Simulation summary

formula  space group  system  method  d$_{min}$(Na–O), q = 0 [Å]  off-center distance of the Na dopant, charge state 0 [Å]  d$_{min}$(Na–O), q = -1 [Å]  off-center distance of the Na dopant, charge state -1 [Å]
ZnMgO$_{2}$  #26  Na at the Mg position, chemically ordered alloy  r2SCAN meta-GGA  2.14  0.04  2.17  0.01